Simulation summary

HfO$_2$ (Pca2$_1$, orthorhombic), tungsten substituting for hafnium (W$_{\mathrm{Hf}}$), charge 0, spin 1, about C1 symmetry, nucleus: W with 7 O at 2.04 to 2.25 Å, part of the defect and with the most spin; DD-PBE0 on HSE06 geometries (remark: the electron may be partly the host's own); net spin within the atom's Voronoi cell 1.518 electrons
GaP, hydrogen–vacancy defect pair (H$_{\mathrm{i}}$–v$_{\mathrm{P}}$), charge -1, spin 1/2, about Cs symmetry, nucleus: P with 4 Ga at 2.35 to 2.40 Å, 2.4 Å from the atom with the most spin; r2SCAN on HSE06 geometries; net spin within the atom's Voronoi cell 0.075 electrons
4H-SiC, osmium substituting for silicon (Os$_{\mathrm{Si}}$), 4H polytype, charge +1, spin 1/2, on the quasi-cubic site of Si, about Cs symmetry, nucleus: Si with 4 C at 1.88 to 1.90 Å, 3.15 Å from the atom with the most spin; PBEsol on HSE06 geometries; net spin within the atom's Voronoi cell 0.000 electrons
ZrHfO$_4$ (Pc, monoclinic), hydrogen–silicon defect pair (H$_{\mathrm{i}}$–Si$_{\mathrm{Hf}}$), polar orthorhombic phase, Hf and Zr in alternate (001) planes, charge 0, spin 1/2, about C1 symmetry, nucleus: Si with 3 O at 1.64 to 1.66 Å, part of the defect and with the most spin; PBEsol on HSE06 geometries (remark: this charge is never the stable one); net spin within the atom's Voronoi cell 0.362 electrons
monoclinic ZrO$_2$, titanium–carbon defect pair (Ti$_{\mathrm{Zr}}$–C$_{\mathrm{O}}$), charge +1, spin 1/2, on the O site with 3 Zr at a mean 2.09 Å, about C1 symmetry, nucleus: Zr with 6 O at 2.04 to 2.28 Å and 1 C at 2.39 Å, 2.39 Å from the atom with the most spin; HSE06 (remark: this charge is never the stable one); net spin within the atom's Voronoi cell 0.015 electrons; integrated s spin density inside the atomic PAW sphere 0.002 electrons; spin-up minus spin-down p occupation in the atom's PAW sphere 0.001 electrons; integrated d spin density inside the atomic PAW sphere 0.005 electrons; f-orbital spin population in the atom's PAW sphere 0.001 electrons
Si, copper–tin defect pair (Cu$_{\mathrm{i}}$–Sn$_{\mathrm{Si}}$), charge 0, spin 1/2, about C2v symmetry, nucleus: Si with 3 Si at 2.34 to 2.37 Å, 1 Cu at 2.44 Å and 1 Sn at 2.59 Å, 2.44 Å from the atom with the most spin, mean of 2 alike; PBEsol on HSE06 geometries (remark: probably depends on the cell's size); net spin within the atom's Voronoi cell 0.014 electrons